We ran r2SCAN on monoclinic Al₇Rh₂Cu₂ (No. 12) and found that its Rh–neighbour distance averaged over the 10 closest atoms is 2.647 Å.